DFT results

We ran r2SCAN+rVV10 on the reaction Si-C + HCl → Si-Cl + H-C of one molecule with one Si-C bond in hydrogenated amorphous SiC with 42 atomic percent hydrogen (simulated as Si₄₀C₄₄H₆₀) (one 1.89 Å Si–C bond selected for low product energy, attacked Si with 4 C neighbours, leaving C with 1 H and 3 Si neighbours at 84°, 113° and 116° to the bond) (remark: the glass is a bond-switching model) and found that its zero-point shift in the energy of the molecular precursor state at the bond (free gas and empty glass as reference) is 0.05 eV, its zero-point energy (ZPE) contribution to the transition state energy, referenced to the isolated molecule and the empty glass is -0.03 eV and its ZPE-corrected minus uncorrected reaction energy (both measured from the free gas and the empty glass) is 0.16 eV.